Calculated properties

crystal	symmetry	system	theory	decohesion stress at 2.2 Å opening without atomic relaxation [GPa]
Ru	No. 194	(0001) cleavage with Ir replacing Ru atoms at the fracture plane, 3.95 Ir per nm² or 1 per 4 primitive cells of the plane, neutral cell, cut between atomic planes 2.13 Å apart	r²SCAN	7.07